{"formula": "MgF2", "sg": "Pnma", "xc": "r2SCAN+U", "ρ_calc [g cm⁻³]": 2.97, "experiment": "MgF2 (sellaite, P42/mnm): density 3.18 g/cm³"}
{"formula": "La2Ni2In", "sg": "P4/mbm", "xc": "DFT (r2SCAN)", "ρ_calc [g cm⁻³]": 7.52, "decomposition energy (negative if stable) [meV atom⁻¹]": 16, "cohesive energy [eV/atom]": 4.35, "total DOS at the Fermi energy [per eV per atom]": 0.68}
{"formula": "HfOs2Ir2Ga3", "sg": "R3m", "xc": "DFT-PBEsol", "ρ_calc [g cm⁻³]": 16.54, "decomposition energy (negative if stable) [meV atom⁻¹]": 111, "total DOS at the Fermi energy [per eV per atom]": 0.22}
{"formula": "Sc2PoS2", "sg": "Immm", "xc": "r2SCAN+rVV10", "ρ_calc [g cm⁻³]": 4.71, "cohesive energy [eV/atom]": 5.22}
{"formula": "Cs2ZnBr4", "sg": "Pnma", "xc": "r2SCAN+rVV10", "ρ_calc [g cm⁻³]": 4.20, "decomposition energy (negative if stable) [meV atom⁻¹]": -18, "cohesive energy [eV/atom]": 2.99}
{"formula": "Hf2ZrTaB4", "sg": "Pm", "xc": "DFT (r2SCAN)", "ρ_calc [g cm⁻³]": 11.10, "decomposition energy (negative if stable) [meV atom⁻¹]": 47, "cohesive energy [eV/atom]": 7.18, "total DOS at the Fermi energy [per eV per atom]": 0.36}
{"formula": "HgCdAs2P2", "sg": "C2", "xc": "r2SCAN+rVV10", "ρ_calc [g cm⁻³]": 6.20, "decomposition energy (negative if stable) [meV atom⁻¹]": 22, "cohesive energy [eV/atom]": 2.62}
{"formula": "L21 Fe2TaAl", "xc": "DFT (r2SCAN)", "ρ_calc [g cm⁻³]": 10.52, "decomposition energy (negative if stable) [meV atom⁻¹]": -36, "cohesive energy [eV/atom]": 5.51}
{"formula": "Ca3Ag4I10", "sg": "P-1", "xc": "DFT (r2SCAN)", "ρ_calc [g cm⁻³]": 4.49, "decomposition energy (negative if stable) [meV atom⁻¹]": 20, "cohesive energy [eV/atom]": 2.90}
{"formula": "PbGeS2", "sg": "P2_1/c", "xc": "r2SCAN+rVV10", "ρ_calc [g cm⁻³]": 6.01, "decomposition energy (negative if stable) [meV atom⁻¹]": 30, "cohesive energy [eV/atom]": 3.81}
{"formula": "ScCm7Mo6O30", "sg": "P1", "xc": "r2SCAN+U", "ρ_calc [g cm⁻³]": 8.37, "decomposition energy (negative if stable) [meV atom⁻¹]": 52}
{"formula": "spinel MgRh2O4", "xc": "r2SCAN+U", "ρ_calc [g cm⁻³]": 6.26}
{"formula": "CaRh3Ga2", "sg": "P6/mmm", "xc": "DFT (r2SCAN)", "ρ_calc [g cm⁻³]": 7.91, "decomposition energy (negative if stable) [meV atom⁻¹]": 3, "cohesive energy [eV/atom]": 4.71, "total DOS at the Fermi energy [per eV per atom]": 0.50}
{"formula": "Ca3HfSi2O9", "sg": "P2_1/c", "xc": "DFT (r2SCAN)", "ρ_calc [g cm⁻³]": 4.26, "decomposition energy (negative if stable) [meV atom⁻¹]": -6, "cohesive energy [eV/atom]": 6.58}
{"formula": "HfTa2C3", "sg": "Immm", "xc": "DFT (r2SCAN)", "ρ_calc [g cm⁻³]": 13.87, "decomposition energy (negative if stable) [meV atom⁻¹]": 4, "cohesive energy [eV/atom]": 8.37, "total DOS at the Fermi energy [per eV per atom]": 0.26}
{"formula": "GaSiAsSe", "sg": "P-6m2", "xc": "vdW-DF3-opt2", "ρ_calc [g cm⁻³]": 4.42, "decomposition energy (negative if stable) [meV atom⁻¹]": 14}
{"formula": "stibioclaudetite (SbAsO3)", "sg": "P2_1/c", "xc": "r2SCAN+rVV10", "ρ_calc [g cm⁻³]": 5.12, "decomposition energy (negative if stable) [meV atom⁻¹]": -15, "cohesive energy [eV/atom]": 4.27}
{"formula": "Ca2Rh3In", "sg": "R-3m", "xc": "DFT (r2SCAN)", "ρ_calc [g cm⁻³]": 7.29, "decomposition energy (negative if stable) [meV atom⁻¹]": 9, "cohesive energy [eV/atom]": 4.34, "total DOS at the Fermi energy [per eV per atom]": 0.52}
{"formula": "SnAs2S2", "sg": "R-3m", "xc": "rev-vdW-DF2", "ρ_calc [g cm⁻³]": 4.82, "decomposition energy (negative if stable) [meV atom⁻¹]": 19, "total DOS at the Fermi energy [per eV per atom]": 0.21}
{"formula": "KTmO2", "sg": "R-3m", "xc": "hybrid DFT (HSE06)", "ρ_calc [g cm⁻³]": 6.47, "decomposition energy (negative if stable) [meV atom⁻¹]": -152}
{"formula": "ZnGaAl2", "sg": "R3m", "xc": "r2SCAN+rVV10", "ρ_calc [g cm⁻³]": 4.95, "decomposition energy (negative if stable) [meV atom⁻¹]": 41, "cohesive energy [eV/atom]": 3.01, "total DOS at the Fermi energy [per eV per atom]": 0.35}
{"formula": "CaPdO2", "sg": "C2/m", "xc": "DFT (r2SCAN)", "ρ_calc [g cm⁻³]": 5.65, "decomposition energy (negative if stable) [meV atom⁻¹]": 107, "cohesive energy [eV/atom]": 4.83}
{"formula": "BeP2", "sg": "P4_12_12", "xc": "DFT (r2SCAN)", "ρ_calc [g cm⁻³]": 2.39, "cohesive energy [eV/atom]": 3.90, "experiment": "BeP2 (phase not stated): density 2.49 g/cm³"}
{"formula": "Sc7O2N5", "sg": "R-3m", "xc": "DFT (r2SCAN)", "ρ_calc [g cm⁻³]": 4.38, "decomposition energy (negative if stable) [meV atom⁻¹]": 13, "cohesive energy [eV/atom]": 6.67, "total DOS at the Fermi energy [per eV per atom]": 0.17}